First-principles data

crystal; space group; system; method; remark; WF [eV]
monoclinic PtCuAl₄; C2/m; (001) slab, 21.1 Å film; DFT-r2SCAN; -; 4.51
Mn₂Ga₅; -; (100)-oriented film, about 9 Å thick, with Al for the outermost Ga; DFT-r2SCAN; doubtful; 4.06